We ran PBEsol on the band of the O-H stretch of hydrogen-bonded OH bonded to Si (mixed with the O-H stretch of hydrogen-bonded OH bonded to Hf and Si; one mode per cell) at the reacting site after the step O-HfI3* + H2O → O-HfI2(OH)* + HI (earlier: HfI4 binds at O-H and loses I as HI) on Q³ α-cristobalite SiO2(101) surface (4.9 SiOH nm⁻²) (slab model with a cell area of 1.6 nm²) (remark: not checked against measurements; the product may have lower forms; rough, from few k-points) and found that its total in-plane IR intensity per cell (both components added) is 210 km/mol.
When the band of the Si-H stretch of SiH bonded to three Si (the higher in wavenumber of 2 such; one mode per cell) at the reacting site after the step SiH3CH3(g) → SiH3* + CH3* (at two bonded surface atoms (bare Si and bare Si)) on Si(110) slab with H atoms on the remaining surface sites (slab model with a cell area of 1.3 nm²) is calculated with PBEsol (remark: not checked against measurements; the product may have lower forms), the infrared band strength per cell for out-of-plane polarisation is 6.5 km/mol.
When the band of the N-H stretch of weakly hydrogen-bonded NH bonded to Hf and Si (one mode per cell) at the reacting site before the step N-Hf(NH2)(NEtMe)2* + NH3 → N-Hf(NH2)2(NEtMe)* + HNEtMe (earlier: Hf(NEtMe)4 binds at N-H and loses NEtMe as HNEtMe, then NH3 replaces the grafted group's NEtMe with NH2, releasing HNEtMe) on β-Si3N4(0001) with NH2 and NH coverages of 6.0 and 6.0 nm⁻² (slab model with a cell area of 1.5 nm²) is calculated with rev-vdW-DF2 (remark: not checked against measurements), the infrared band strength per cell for out-of-plane polarisation is 3.3 km/mol.